Computed values

SnPt2STe4Se (space group Cm) (+4.5% shear strain between [001] and [010]) was studied in HSE06+D3(BJ), where its N(E) within ~0.2 eV of E_F equals 0.101 states/eV per atom.

Within HSE06 hybrid DFT, AuPt2Ni2Sc (space group Imm2) (+2.4% isotropic strain within the (001) plane) is found to have a N(E) within ~0.2 eV of E_F of 0.444 states/eV per atom and a ⟨σ_∥⟩ (tension positive) of 6.247 GPa.

Ca3FeN3 (space group Cmcm) was studied in PET-OMat-S (machine-learned potential), where its Hill-averaged shear modulus G_H equals 46.56 GPa, its modulus of elasticity (Hill average) equals 117.6 GPa, its Hill-averaged Poisson ratio equals 0.263, its longitudinal sound speed in the polycrystalline material equals 6.561 km/s, its isotropic aggregate V_S equals 3.722 km/s and its Debye temperature derived from elastic moduli equals 495.3 K.

Ir6TiHf (space group Fm-3m) was studied in DFT (PBEsol), where its N(E) within ~0.2 eV of E_F equals 0.730 states/eV per atom.